the Al2Hf6N (1 1 1) surface (space group Fm-3m) (thickness t = 20.1 Å) was studied in DFT (PBEsol), where its work function equals 4.3 eV.

The (11-20) surface of Hf3O (space group P6322) (13.8 Å film) was studied in HISS, where its work function equals 3.4 eV.

Within HISS, the MoTa6W5 (0 1 0) surface (space group Immm) (thickness t = 20.4 Å) is found to have a work function of 5.1 eV.

Within HSE06 hybrid DFT, the Au8Pd2Y (1 0 0) surface (space group C2/m) (thickness t = 14.4 Å) is found to have a work function of 4.7 eV.

The (100) surface of V5Al2 (space group C2/m) (9.1 Å film) was studied in DFT-LDA, where its work function equals 4.1 eV.

the Cu2GaLa2 (1 0 0) surface (space group Immm) (thickness t = 4.3 Å) was studied in DFT (PBEsol), where its work function equals 3.0 eV.

Within HSE12s, the Au3In2Pd (0 0 1) surface (space group C2/m) (thickness t = 8.9 Å) is found to have a work function of 4.3 eV.

the AlCa2Zn3 (0 1 0) surface (space group Cm) (thickness t = 4.5 Å) was studied in SOGGA, where its work function equals 3.2 eV.